Relaxed structures from a DFT study of interstitial C near the interface of nitrided SiO2 on the polar faces of 4H-SiC

They can include metastable forms and reference structures, such as a clean host or a free molecule. Learned potentials proposed many of the starting structures, and made any amorphous part.

A periodic cell (C84H3N13O62Si122, net moment 2 μB), relaxed in r2SCAN:
284
Lattice="11.0972 0 0 -0.4268 11.089 0 -0.4669 -0.38 26.8402" pbc="T T T"
C 7.978 0.717 0.54
C 2.02 2.075 0.711
C 3.279 7.3 0.692
C 0.2 7.962 0.683
C 10.122 2.954 0.793
C 6.335 6.528 0.751
N 4.997 1.393 0.921
C 1.208 5.072 0.862
N 8.368 8.8 0.884
N 5.398 9.58 0.863
N 2.441 10.265 0.94
N 10.536 10.985 0.896
N 7.088 3.623 0.97
N 4.186 4.299 0.971
N 9.244 5.838 1.002
Si 7.096 10.022 1.25
Si 9.721 1.15 1.305
Si 6.673 1.918 1.349
Si 5.021 7.866 1.275
Si 1.986 8.565 1.327
Si 10.039 9.303 1.294
Si 1.569 0.34 1.358
Si 3.75 2.604 1.361
Si 0.756 3.347 1.424
Si 8.77 4.15 1.428
Si 5.835 4.791 1.435
Si 2.936 5.528 1.426
Si 8.043 7.09 1.401
Si 4.131 10.773 1.357
Si -0.165 6.263 1.464
C 1.569 0.395 3.248
C 9.677 1.15 3.211
C 6.702 1.872 3.24
C 4.987 7.786 3.192
C 1.984 8.512 3.225
C 10.118 9.254 3.209
C 7.123 10.044 3.18
C 4.134 10.749 3.244
C 3.704 2.607 3.257
C 0.738 3.349 3.292
C 8.825 4.103 3.296
C 5.848 4.843 3.302
C 2.874 5.577 3.293
C -0.126 6.301 3.315
C 7.974 7.07 3.276
Si 8.831 10.505 3.843
Si 6.269 0.155 3.87
Si 3.278 0.885 3.889
Si 0.292 1.621 3.886
Si 8.4 2.369 3.887
Si 5.416 3.104 3.897
Si 2.444 3.843 3.914
Si 10.54 4.576 3.923
Si 7.551 5.341 3.92
Si 4.573 6.077 3.902
Si 1.583 6.801 3.905
Si 9.685 7.552 3.904
Si 6.693 8.312 3.852
Si 3.703 9.021 3.855
Si 0.715 9.757 3.871
C 6.268 0.153 5.769
C 3.281 0.89 5.784
C 0.293 1.626 5.781
C 8.405 2.368 5.781
C 5.418 3.107 5.787
C 2.437 3.85 5.8
C 10.543 4.584 5.805
C 7.553 5.336 5.802
C 4.568 6.077 5.791
C 1.58 6.806 5.796
C 9.685 7.551 5.792
C 6.689 8.297 5.759
C 3.704 9.019 5.76
C 0.721 9.758 5.771
C 8.83 10.501 5.752
Si 1.575 0.394 6.404
Si 9.684 1.133 6.399
Si 6.698 1.874 6.403
Si 3.712 2.614 6.416
Si 0.728 3.352 6.418
Si 8.831 4.095 6.413
Si 5.843 4.839 6.412
Si 2.861 5.578 6.42
Si -0.13 6.316 6.417
Si 7.973 7.065 6.408
Si 4.987 7.8 6.404
Si 2.001 8.532 6.409
Si 10.111 9.277 6.402
Si 7.122 10.015 6.393
Si 4.134 10.744 6.398
C 1.579 0.397 8.292
C 9.686 1.135 8.287
C 6.696 1.878 8.287
C 3.712 2.619 8.302
C 0.728 3.355 8.303
C 8.829 4.099 8.293
C 5.839 4.84 8.295
C 2.858 5.576 8.307
C -0.132 6.318 8.301
C 7.974 7.064 8.298
C 4.986 7.795 8.293
C 2 8.533 8.301
C 10.112 9.28 8.291
C 7.121 10.013 8.285
C 4.133 10.743 8.291
Si -0.124 -0.088 8.929
Si 7.976 0.648 8.918
Si 4.989 1.38 8.921
Si 2.007 2.116 8.933
Si 10.111 2.864 8.913
Si 7.119 3.608 8.918
Si 4.138 4.346 8.941
Si 1.149 5.088 8.936
Si 9.258 5.826 8.926
Si 6.265 6.565 8.928
Si 3.28 7.302 8.938
Si 0.288 8.046 8.934
Si 8.405 8.791 8.925
Si 5.413 9.513 8.927
Si 2.425 10.255 8.939
C -0.117 -0.08 10.828
C 7.975 0.652 10.808
C 4.987 1.376 10.806
C 2.011 2.112 10.826
C 10.112 2.867 10.792
C 7.118 3.612 10.801
C 4.142 4.349 10.841
C 1.148 5.092 10.831
C 9.257 5.828 10.82
C 6.267 6.565 10.824
C 3.275 7.298 10.834
C 0.277 8.05 10.83
C 8.406 8.801 10.819
C 5.408 9.503 10.826
C 2.422 10.247 10.844
Si 9.689 1.15 11.424
Si 6.689 1.889 11.419
Si 3.717 2.616 11.445
Si 0.725 3.355 11.416
Si 8.833 4.092 11.416
Si 7.978 7.072 11.426
Si 7.109 10.019 11.437
Si 4.135 10.742 11.444
Si 1.587 0.395 11.494
Si 5.857 4.842 11.461
Si 2.853 5.576 11.474
Si -0.137 6.322 11.468
Si 4.98 7.774 11.474
Si 1.98 8.515 11.466
Si 10.11 9.301 11.462
C 9.688 1.159 13.299
C 6.684 1.897 13.286
C 3.741 2.613 13.322
C 0.73 3.339 13.275
C 8.826 4.083 13.297
C 7.983 7.088 13.293
C 7.092 10.025 13.323
C 4.129 10.728 13.334
C 1.597 0.389 13.445
C 5.888 4.857 13.378
C 2.856 5.569 13.375
C -0.151 6.341 13.377
C 4.969 7.753 13.395
C 1.967 8.492 13.351
C 10.1 9.341 13.376
Si 6.244 0.179 13.933
Si 8.394 2.378 13.901
Si 2.423 3.821 13.926
Si 10.548 4.562 13.894
Si 7.627 5.364 13.91
Si 9.659 7.626 13.945
Si 3.679 9 13.913
Si 8.774 10.56 13.931
Si 3.328 0.904 13.981
Si 0.29 1.65 13.958
Si 5.442 3.141 13.973
Si 4.559 6.007 14.039
Si 6.687 8.291 13.96
Si 1.557 6.746 14.057
Si 0.722 9.736 14.053
H 6.7 8.286 15.441
O 8.346 2.215 15.536
O 7.948 5.473 15.522
O 3.491 8.938 15.537
O 3.625 0.985 15.605
O 8.526 10.749 15.565
N 6.284 0.427 15.678
C 0.291 1.926 15.747
N 5.367 3.122 15.735
O 4.554 5.712 15.68
N 9.518 7.785 15.666
N 1.617 6.789 15.841
N 0.751 9.427 15.8
Si 7.909 0.776 16.179
Si 5.039 1.483 16.275
Si 2.14 8.428 16.278
Si 8.982 6.333 16.428
Si 4.989 4.512 16.715
Si -0.603 8.792 16.693
C 0.298 2.475 16.824
O 10.336 5.455 16.769
Si 0.609 6.262 17.177
O 6.104 5.182 17.701
O 8.194 6.805 17.731
O 0.049 7.702 17.72
O 7.915 0.884 17.761
H 0.289 2.934 17.782
O 3.898 3.939 17.821
O 2.613 8.39 17.805
O 9.814 9.73 17.824
O 4.881 1.526 17.893
Si 6.855 6.362 18.508
O 1.165 5.658 18.605
Si 3.984 2.599 18.746
O 5.928 7.681 18.685
O 0.24 0.689 18.956
O 2.508 1.99 19.006
Si 10.001 10.463 19.25
Si 7.609 0.377 19.256
Si 2.46 8.847 19.333
O 2.034 10.407 19.306
O 5.992 10.357 19.293
Si 1.727 0.728 19.606
Si 5.516 8.853 19.727
O 8.534 10.779 19.772
O 7.43 5.82 19.914
Si 0.679 6.38 20.019
O 3.928 8.798 19.995
O 7.423 1.721 20.133
O 10.137 6.217 20.101
O 1.425 7.84 20.082
O 4.634 2.818 20.203
O -0.395 9.79 20.591
Si 8.796 5.522 20.731
O 8.921 3.892 20.835
O 6.224 8.475 21.123
O 1.491 0.802 21.22
Si 7.919 2.708 21.328
O 1.186 5.662 21.386
Si 5.124 2.622 21.727
O 6.548 3.384 21.89
Si 0.213 10.644 21.856
O 5.426 1.077 22.142
O 8.565 6.127 22.203
O 7.599 10.437 22.162
O 8.654 1.848 22.493
Si 6.605 9.216 22.49
O 3.981 3.13 22.737
O 10.529 0.065 22.777
O 1.233 9.855 22.84
Si 8.971 0.341 23.003
Si 1.291 5.793 22.991
O 5.309 9.814 23.243
O 2.344 6.933 23.441
O 7.332 8.16 23.427
Si 5.27 0.241 23.521
O 1.831 4.383 23.539
Si 7.725 6.608 23.476
O 6.394 5.702 23.658
O -0.101 6.136 23.726
O 3.706 0.217 23.851
Si 3.183 3.666 24.026
Si 2.031 10.348 24.172
O 8.618 0.025 24.569
O 4.589 7.317 24.69
O 6.13 0.876 24.764
O 4.199 4.679 24.774
Si 5.296 5.861 24.824
O 8.631 6.541 24.793
Si 2.992 7.525 24.79
O 2.585 9.061 24.954
O 1.505 0.135 25.131
O 2.643 2.536 25.053
Si 10.121 6.061 25.087
O -0.061 2.165 25.202
O 8.26 2.38 25.342
Si 7.59 0.878 25.505
O 9.978 4.478 25.454
Si 1.418 1.661 25.674
Si 9.727 2.921 25.814
O 2.524 6.698 26.116
O -0.298 7.157 26.112
O 6.129 5.866 26.203
H 0.786 4.698 26.612

A periodic cell (C84H3N13O62Si122, charge -1, net moment 1 μB), relaxed in r2SCAN:
284
Lattice="11.0972 0 0 -0.4268 11.089 0 -0.4669 -0.38 26.8402" pbc="T T T"
C 7.973 0.733 0.557
C 2.02 2.096 0.726
C 3.279 7.319 0.692
C 0.2 7.979 0.678
C 10.119 2.972 0.802
C 6.334 6.553 0.754
N 4.989 1.42 0.933
C 1.2 5.095 0.876
N 8.356 8.825 0.896
N 5.387 9.608 0.875
N 10.528 11.011 0.906
N 7.079 3.648 0.972
N 4.175 4.324 0.984
N 9.234 5.863 1.01
N 2.431 10.291 0.951
Si 9.713 1.173 1.325
Si 5.013 7.891 1.286
Si 1.979 8.588 1.328
Si 10.03 9.326 1.298
Si 7.085 10.047 1.271
Si 1.56 0.366 1.377
Si 6.665 1.943 1.359
Si 3.741 2.63 1.381
Si 0.75 3.369 1.438
Si 8.763 4.175 1.435
Si 5.825 4.818 1.442
Si 2.926 5.555 1.44
Si 8.033 7.115 1.417
Si 4.119 10.801 1.373
Si -0.176 6.289 1.472
C 9.658 1.181 3.226
C 4.969 7.819 3.202
C 1.967 8.543 3.23
C 10.102 9.285 3.216
C 7.104 10.076 3.196
C 1.551 0.428 3.263
C 6.684 1.905 3.251
C 3.685 2.639 3.273
C 0.72 3.38 3.304
C 8.808 4.133 3.304
C 5.831 4.876 3.309
C 2.855 5.61 3.305
C -0.145 6.335 3.324
C 7.957 7.103 3.289
C 4.114 10.783 3.258
Si 6.248 0.19 3.889
Si 3.257 0.919 3.909
Si 0.272 1.654 3.906
Si 8.38 2.402 3.905
Si 5.396 3.138 3.914
Si 2.423 3.877 3.932
Si 10.52 4.609 3.938
Si 7.532 5.375 3.933
Si 4.554 6.111 3.916
Si 1.563 6.836 3.919
Si 9.665 7.587 3.919
Si 6.673 8.346 3.87
Si 3.682 9.055 3.87
Si 0.696 9.789 3.886
Si 8.811 10.537 3.861
C 6.236 0.195 5.787
C 3.248 0.93 5.801
C 0.261 1.667 5.798
C 8.373 2.408 5.797
C 5.386 3.148 5.803
C 2.405 3.891 5.814
C 10.513 4.626 5.817
C 7.522 5.377 5.812
C 4.538 6.12 5.801
C 1.549 6.852 5.806
C 9.655 7.595 5.804
C 6.659 8.341 5.773
C 3.673 9.064 5.774
C 0.69 9.801 5.785
C 8.8 10.543 5.767
Si 1.54 0.438 6.431
Si 9.651 1.175 6.424
Si 6.663 1.916 6.43
Si 3.676 2.655 6.439
Si 0.695 3.394 6.441
Si 8.798 4.139 6.43
Si 5.81 4.881 6.428
Si 2.829 5.623 6.435
Si -0.162 6.361 6.432
Si 7.94 7.108 6.425
Si 4.955 7.845 6.42
Si 1.969 8.577 6.431
Si 10.08 9.321 6.425
Si 7.089 10.059 6.416
Si 4.101 10.789 6.426
C 1.532 0.449 8.319
C 9.644 1.183 8.307
C 6.651 1.927 8.312
C 3.66 2.663 8.319
C 0.683 3.404 8.322
C 8.786 4.15 8.303
C 5.793 4.887 8.305
C 2.815 5.628 8.312
C -0.174 6.372 8.309
C 7.931 7.114 8.309
C 4.943 7.85 8.303
C 1.958 8.589 8.322
C 10.072 9.334 8.311
C 7.078 10.067 8.305
C 4.089 10.798 8.319
Si 10.06 2.914 8.938
Si 7.075 3.659 8.937
Si 1.103 5.143 8.949
Si 9.217 5.877 8.943
Si 6.215 6.616 8.939
Si 8.362 8.845 8.942
Si 10.928 -0.034 8.971
Si 7.937 0.703 8.955
Si 4.938 1.44 8.96
Si 1.956 2.167 8.978
Si 4.084 4.388 8.951
Si 3.238 7.353 8.957
Si 0.245 8.097 8.958
Si 5.37 9.567 8.956
Si 2.377 10.315 8.974
C 7.933 0.717 10.846
C 4.92 1.454 10.849
C 10.044 2.927 10.806
C 7.063 3.672 10.812
C 4.07 4.391 10.832
C 1.093 5.155 10.825
C 9.211 5.887 10.83
C 6.203 6.618 10.822
C 3.224 7.354 10.846
C 8.354 8.86 10.825
C -0.173 -0.021 10.873
C 1.935 2.173 10.878
C 0.229 8.11 10.851
C 5.357 9.566 10.853
C 2.364 10.323 10.876
Si 0.642 3.431 11.445
Si 8.774 4.155 11.444
Si 5.771 4.888 11.445
Si 7.918 7.129 11.415
Si 9.654 1.223 11.501
Si 6.635 1.954 11.45
Si 3.627 2.688 11.525
Si 2.8 5.619 11.476
Si -0.178 6.38 11.495
Si 4.925 7.829 11.5
Si 1.938 8.586 11.481
Si 10.053 9.354 11.492
Si 7.067 10.081 11.465
Si 4.081 10.816 11.474
Si 1.514 0.46 11.584
C 6.625 1.967 13.311
C 0.602 3.483 13.26
C 8.751 4.173 13.32
C 5.762 4.891 13.325
C 2.808 5.614 13.346
C 7.902 7.137 13.259
C 1.937 8.58 13.348
C 7.06 10.092 13.345
C 4.084 10.82 13.349
C 9.669 1.253 13.392
C 3.598 2.714 13.43
C -0.18 6.415 13.401
C 4.911 7.813 13.427
C 10.026 9.38 13.4
C 1.511 0.452 13.573
Si 7.457 5.414 13.835
Si 6.209 0.241 13.941
Si 8.344 2.46 13.936
Si 9.577 7.652 13.929
Si 3.643 9.1 13.923
Si 5.346 3.19 13.991
Si 10.442 4.695 14.032
Si 1.587 6.822 14.017
Si 6.639 8.352 13.972
Si 8.75 10.633 13.975
Si 3.254 0.974 14.051
Si 2.212 3.986 14.081
Si 4.484 6.044 14.062
Si 0.635 9.744 14.1
Si 0.3 1.88 14.152
H 6.66 8.356 15.449
O 7.459 5.589 15.458
O 8.317 2.275 15.577
O 9.938 4.961 15.62
N 9.333 7.646 15.639
O 3.465 9.152 15.553
O 8.53 10.794 15.62
N 6.282 0.446 15.686
O 3.613 1.004 15.665
O 4.55 5.676 15.699
N 2.002 6.812 15.73
C 0.713 2.744 15.829
N 5.36 3.123 15.753
C 1.386 4.045 15.784
N 0.634 9.19 15.794
Si 7.895 0.82 16.189
Si 8.859 6.06 16.152
Si 2.166 8.448 16.218
Si 5.042 1.489 16.293
Si 4.986 4.486 16.743
Si -0.532 8.218 16.68
H 0.348 2.362 16.778
Si 1.235 5.636 16.85
O 0.027 6.776 17.237
O 8.495 6.146 17.703
O 7.925 0.927 17.772
O 6.069 5.118 17.791
O 2.379 8.562 17.78
O 4.939 1.495 17.915
O 3.908 3.877 17.858
O 10.1 8.943 18.064
Si 7.081 6.156 18.482
O 1.482 5.415 18.55
O 6.415 7.642 18.579
O 0.519 0.156 18.72
Si 3.997 2.529 18.76
O 2.56 1.815 19.006
Si 7.762 0.256 19.215
Si 10.181 10.059 19.211
O 6.124 10.252 19.245
Si 2.587 8.721 19.342
O 8.707 10.577 19.527
Si 1.835 0.519 19.606
Si 5.729 8.706 19.591
O 4.139 8.437 19.67
O 2.344 10.28 19.726
Si 0.863 6.161 19.888
O 7.564 5.695 19.95
O 10.313 5.998 20.035
O 1.528 7.669 19.988
O 7.619 1.524 20.204
O 4.641 2.758 20.226
Si 8.96 5.385 20.716
O -0.353 9.591 20.691
O 9.05 3.756 20.865
O 1.316 0.767 21.141
O 6.268 8.4 21.08
Si 8.031 2.59 21.351
O 1.323 5.556 21.352
Si 5.195 2.557 21.722
O 6.641 3.285 21.842
Si 0.218 10.56 21.875
O 5.485 1.008 22.124
O 7.676 10.382 22.1
O 8.706 6.027 22.184
Si 6.67 9.161 22.426
O 8.73 1.775 22.573
O 4.1 3.073 22.785
O 1.317 9.861 22.84
O 10.561 -0.073 22.858
Si 9.009 0.249 23.034
Si 1.381 5.742 22.951
O 5.401 9.767 23.225
O 7.425 8.101 23.336
Si 7.825 6.552 23.417
O 2.398 6.915 23.416
Si 5.335 0.187 23.509
O 1.94 4.355 23.543
O 6.48 5.67 23.654
O -0.004 6.073 23.721
O 3.778 0.175 23.861
Si 3.279 3.635 24.049
Si 2.086 10.335 24.186
O 8.602 -0.066 24.588
O 4.635 7.294 24.649
O 8.713 6.538 24.749
O 6.161 0.848 24.76
O 4.294 4.653 24.794
Si 5.373 5.855 24.812
Si 3.037 7.5 24.774
O 2.622 9.034 24.962
O 1.566 0.135 25.143
O 2.702 2.522 25.079
Si 10.191 6.042 25.067
O -0.025 2.157 25.215
O 8.304 2.331 25.334
Si 7.611 0.844 25.514
O 9.997 4.466 25.457
Si 1.458 1.661 25.688
Si 9.753 2.907 25.818
O 2.575 6.682 26.11
O -0.264 7.153 26.108
O 6.177 5.911 26.209
H 0.784 4.715 26.627

A periodic cell (C84H3N13O62Si122, charge -2), relaxed in r2SCAN:
284
Lattice="11.0972 0 0 -0.4268 11.089 0 -0.4669 -0.38 26.8402" pbc="T T T"
C 7.969 0.73 0.557
C 2.012 2.095 0.727
C 3.274 7.319 0.695
C 0.195 7.977 0.682
C 10.111 2.973 0.803
C 6.331 6.552 0.757
N 4.982 1.421 0.93
C 1.195 5.092 0.878
N 8.348 8.826 0.898
N 5.38 9.606 0.874
N 10.523 11.008 0.907
N 7.072 3.646 0.972
N 4.168 4.324 0.985
N 9.23 5.861 1.009
N 2.425 10.29 0.951
Si 9.707 1.174 1.327
Si 5.007 7.891 1.288
Si 1.973 8.586 1.331
Si 10.024 9.324 1.302
Si 7.077 10.05 1.274
Si 1.554 0.364 1.382
Si 6.66 1.939 1.362
Si 3.736 2.628 1.383
Si 0.742 3.368 1.44
Si 8.756 4.173 1.439
Si 5.821 4.818 1.445
Si 2.921 5.556 1.444
Si 8.03 7.115 1.42
Si 4.116 10.802 1.378
Si -0.181 6.286 1.477
C 9.652 1.18 3.228
C 4.964 7.819 3.204
C 1.962 8.542 3.232
C 10.097 9.283 3.217
C 7.099 10.077 3.197
C 1.545 0.428 3.264
C 6.678 1.905 3.253
C 3.679 2.638 3.274
C 0.715 3.379 3.306
C 8.803 4.133 3.307
C 5.825 4.876 3.31
C 2.849 5.61 3.308
C -0.151 6.334 3.327
C 7.95 7.102 3.29
C 4.11 10.783 3.26
Si 6.244 0.19 3.887
Si 3.252 0.918 3.908
Si 0.267 1.652 3.907
Si 8.375 2.402 3.903
Si 5.391 3.139 3.915
Si 2.42 3.877 3.934
Si 10.515 4.61 3.938
Si 7.527 5.374 3.932
Si 4.55 6.11 3.916
Si 1.558 6.836 3.918
Si 9.659 7.587 3.919
Si 6.671 8.346 3.871
Si 3.679 9.057 3.871
Si 0.691 9.79 3.887
Si 8.808 10.535 3.862
C 6.237 0.197 5.786
C 3.249 0.932 5.802
C 0.262 1.669 5.799
C 8.374 2.409 5.797
C 5.385 3.149 5.803
C 2.405 3.892 5.816
C 10.513 4.627 5.819
C 7.522 5.378 5.813
C 4.537 6.122 5.802
C 1.549 6.853 5.807
C 9.655 7.595 5.805
C 6.659 8.341 5.773
C 3.674 9.065 5.776
C 0.691 9.802 5.786
C 8.801 10.543 5.768
Si 1.541 0.439 6.433
Si 9.651 1.176 6.424
Si 6.664 1.918 6.429
Si 3.675 2.655 6.441
Si 0.694 3.394 6.444
Si 8.798 4.139 6.431
Si 5.809 4.883 6.429
Si 2.828 5.624 6.437
Si -0.163 6.362 6.434
Si 7.94 7.109 6.426
Si 4.955 7.846 6.422
Si 1.969 8.578 6.433
Si 10.079 9.322 6.426
Si 7.089 10.06 6.416
Si 4.101 10.79 6.426
C 1.53 0.45 8.32
C 9.641 1.184 8.308
C 6.649 1.929 8.312
C 3.657 2.663 8.321
C 0.681 3.404 8.325
C 8.784 4.15 8.304
C 5.79 4.887 8.307
C 2.813 5.629 8.315
C -0.176 6.373 8.31
C 7.929 7.114 8.311
C 4.941 7.851 8.305
C 1.956 8.589 8.323
C 10.07 9.334 8.312
C 7.076 10.067 8.305
C 4.087 10.799 8.32
Si 10.058 2.914 8.941
Si 7.074 3.66 8.939
Si 9.216 5.877 8.946
Si 6.213 6.616 8.941
Si 8.36 8.846 8.943
Si 10.925 -0.033 8.973
Si 7.933 0.703 8.955
Si 4.936 1.441 8.963
Si 1.952 2.167 8.983
Si 4.082 4.388 8.954
Si 1.101 5.142 8.953
Si 3.236 7.355 8.959
Si 0.243 8.098 8.961
Si 5.367 9.568 8.958
Si 2.375 10.316 8.977
C 7.926 0.717 10.841
C 10.04 2.926 10.807
C 7.061 3.673 10.815
C 4.066 4.39 10.835
C 1.089 5.155 10.828
C 9.209 5.887 10.832
C 6.2 6.618 10.825
C 3.222 7.355 10.847
C 8.35 8.859 10.825
C -0.178 -0.021 10.87
C 4.917 1.456 10.851
C 1.93 2.172 10.882
C 0.226 8.109 10.854
C 5.353 9.566 10.855
C 2.361 10.323 10.877
Si 8.774 4.154 11.449
Si 5.768 4.887 11.448
Si 7.917 7.129 11.417
Si 9.65 1.222 11.502
Si 6.633 1.953 11.452
Si 3.621 2.686 11.532
Si 0.637 3.43 11.454
Si 2.796 5.621 11.48
Si -0.18 6.38 11.501
Si 4.922 7.83 11.501
Si 1.935 8.587 11.484
Si 10.05 9.356 11.493
Si 7.064 10.083 11.466
Si 4.076 10.819 11.479
Si 1.508 0.457 11.591
C 6.626 1.969 13.313
C 0.606 3.488 13.263
C 8.757 4.174 13.325
C 5.763 4.892 13.328
C 2.809 5.618 13.344
C 7.901 7.138 13.261
C 7.06 10.093 13.345
C 9.669 1.253 13.383
C 3.597 2.715 13.435
C -0.182 6.415 13.408
C 4.911 7.815 13.428
C 1.937 8.58 13.351
C 10.023 9.38 13.4
C 4.081 10.825 13.353
C 1.507 0.445 13.569
Si 7.46 5.413 13.836
Si 6.208 0.242 13.94
Si 8.353 2.459 13.933
Si 9.577 7.653 13.927
Si 3.642 9.105 13.923
Si 5.344 3.19 13.991
Si 10.456 4.689 14.045
Si 1.589 6.821 14.018
Si 6.639 8.354 13.971
Si 8.753 10.64 13.968
Si 3.24 0.982 14.059
Si 2.214 3.986 14.093
Si 4.482 6.046 14.061
Si 0.633 9.748 14.093
Si 0.328 1.889 14.179
H 6.661 8.358 15.448
O 7.462 5.592 15.46
O 8.313 2.278 15.576
O 9.937 4.95 15.632
N 9.336 7.642 15.64
O 3.468 9.162 15.555
O 8.533 10.793 15.616
N 6.289 0.445 15.688
O 3.625 0.995 15.672
O 4.562 5.688 15.703
N 2.01 6.827 15.732
C 0.854 2.698 15.801
N 5.362 3.124 15.755
C 1.414 4.074 15.78
N 0.632 9.201 15.794
Si 7.902 0.823 16.183
Si 8.865 6.055 16.151
Si 2.164 8.461 16.215
Si 5.05 1.488 16.292
Si 4.983 4.488 16.739
Si -0.53 8.222 16.676
H 0.692 2.212 16.76
Si 1.242 5.64 16.838
O 0.038 6.789 17.245
O 8.498 6.144 17.705
O 7.933 0.927 17.769
O 6.067 5.117 17.792
O 2.374 8.59 17.779
O 4.948 1.495 17.918
O 3.913 3.878 17.864
O 10.092 8.949 18.062
Si 7.083 6.154 18.476
O 1.484 5.418 18.552
O 6.42 7.642 18.576
O 0.533 0.15 18.72
Si 4.005 2.529 18.758
O 2.569 1.812 19.013
Si 7.767 0.26 19.21
Si 10.185 10.061 19.208
O 6.133 10.252 19.244
Si 2.589 8.726 19.34
O 8.716 10.592 19.534
Si 1.842 0.518 19.612
Si 5.733 8.706 19.586
O 4.143 8.438 19.662
O 2.353 10.281 19.746
O 7.562 5.696 19.949
Si 0.863 6.164 19.881
O 10.31 6.004 20.037
O 1.532 7.673 19.987
O 7.615 1.527 20.201
O 4.645 2.759 20.228
Si 8.957 5.388 20.714
O -0.351 9.59 20.69
O 9.048 3.758 20.864
O 1.311 0.769 21.143
O 6.267 8.4 21.078
Si 8.03 2.59 21.35
O 1.317 5.562 21.352
Si 5.194 2.556 21.724
O 6.641 3.284 21.846
Si 0.215 10.559 21.875
O 5.485 1.006 22.125
O 7.672 10.381 22.101
O 8.699 6.025 22.183
Si 6.667 9.16 22.425
O 8.731 1.774 22.568
O 4.098 3.07 22.786
O 1.315 9.863 22.84
O 10.556 -0.077 22.856
Si 1.373 5.744 22.95
Si 9.005 0.248 23.037
O 5.396 9.765 23.221
O 7.421 8.098 23.334
Si 7.82 6.548 23.418
O 2.387 6.919 23.418
Si 5.334 0.186 23.511
O 1.938 4.355 23.534
O 6.474 5.668 23.654
O -0.012 6.069 23.722
O 3.776 0.177 23.858
Si 3.272 3.633 24.048
Si 2.083 10.338 24.187
O 8.598 -0.068 24.587
O 4.628 7.291 24.637
O 8.708 6.535 24.748
O 6.161 0.845 24.758
O 4.287 4.652 24.79
Si 5.366 5.855 24.814
Si 3.031 7.5 24.776
O 2.622 9.036 24.958
O 1.562 0.138 25.14
O 2.692 2.521 25.074
Si 10.186 6.038 25.072
O -0.033 2.152 25.212
O 8.301 2.328 25.331
Si 7.61 0.841 25.523
O 9.992 4.461 25.451
Si 1.45 1.662 25.694
Si 9.748 2.905 25.825
O 2.57 6.683 26.11
O -0.27 7.151 26.107
O 6.167 5.914 26.208
H 0.781 4.713 26.629
